{"compound": "UPd5Al2", "space_group": "I4/mmm", "method": "r2SCAN", "interband ε2 (0.5 eV)": 49, "interband ε2 (0.75 eV)": 29, "interband ε2 (1 eV)": 24, "interband ε2 (1.25 eV)": 21, "interband ε2 (1.5 eV)": 24, "interband ε2 (2 eV)": 15}
{"compound": "Ti4MoCo5", "space_group": "P4/mmm", "method": "r2SCAN", "interband ε2 (0.5 eV)": 58, "interband ε2 (0.75 eV)": 27, "interband ε2 (1 eV)": 18, "interband ε2 (1.25 eV)": 18, "interband ε2 (1.5 eV)": 18, "interband ε2 (2 eV)": 22}
{"compound": "Ba2Ag2Au", "space_group": "C2/m", "method": "r2SCAN", "interband ε2 (0.5 eV)": 52, "interband ε2 (0.75 eV)": 34, "interband ε2 (1 eV)": 25, "interband ε2 (1.25 eV)": 20, "interband ε2 (1.5 eV)": 16, "interband ε2 (2 eV)": 9.8}
{"compound": "TiCoSi", "space_group": "P-62m", "method": "r2SCAN", "interband ε2 (3 eV)": 25, "interband ε2 (5 eV)": 9.9}
{"compound": "ScCoSb", "space_group": "F-43m", "method": "r2SCAN", "interband ε2 (3 eV)": 15, "interband ε2 (5 eV)": 9.8}
{"compound": "Ca2MgPt2Ge3", "space_group": "Cm", "method": "r2SCAN", "interband ε2 (3 eV)": 11, "interband ε2 (5 eV)": 7.6}
{"compound": "HfZr2Zn", "space_group": "P4/mmm", "method": "r2SCAN", "interband ε2 (3 eV)": 15, "interband ε2 (5 eV)": 10}
{"compound": "La2RhAgIn", "space_group": "P21/m", "method": "r2SCAN", "interband ε2 (3 eV)": 14, "interband ε2 (5 eV)": 6.6}
{"compound": "LaPd2Al2", "space_group": "I4/mmm", "method": "r2SCAN", "interband ε2 (0.5 eV)": 88, "interband ε2 (0.75 eV)": 66, "interband ε2 (1 eV)": 26, "interband ε2 (1.25 eV)": 12, "interband ε2 (1.5 eV)": 7.3, "interband ε2 (2 eV)": 7.7}
{"compound": "Rh3Ir2", "space_group": "P21/m", "method": "r2SCAN", "interband ε2 (0.5 eV)": 157, "interband ε2 (0.75 eV)": 77, "interband ε2 (1 eV)": 55, "interband ε2 (1.25 eV)": 50, "interband ε2 (1.5 eV)": 48, "interband ε2 (2 eV)": 36}
{"compound": "Ba2DyReO6", "space_group": "Fm-3m", "method": "r2SCAN", "interband ε2 (3 eV)": 0.11, "interband ε2 (5 eV)": 4.9}
{"compound": "CaPd7Bi2", "space_group": "I4/mmm", "method": "r2SCAN", "interband ε2 (0.5 eV)": 47, "interband ε2 (0.75 eV)": 61, "interband ε2 (1 eV)": 40, "interband ε2 (1.25 eV)": 29, "interband ε2 (1.5 eV)": 21, "interband ε2 (2 eV)": 23}
{"compound": "Ba2AuSn2", "space_group": "C2/m", "method": "r2SCAN", "interband ε2 (3 eV)": 9.3, "interband ε2 (5 eV)": 6.3}
{"compound": "Ti4IrPd", "space_group": "P4/mmm", "method": "r2SCAN", "interband ε2 (0.5 eV)": 44, "interband ε2 (0.75 eV)": 57, "interband ε2 (1 eV)": 41, "interband ε2 (1.25 eV)": 32, "interband ε2 (1.5 eV)": 34, "interband ε2 (2 eV)": 30}
{"compound": "U2Co2In", "space_group": "P4/mbm", "method": "r2SCAN", "interband ε2 (3 eV)": 17, "interband ε2 (5 eV)": 11}
{"compound": "Y2InSn3", "space_group": "Cmmm", "method": "r2SCAN", "interband ε2 (3 eV)": 15, "interband ε2 (5 eV)": 7.6}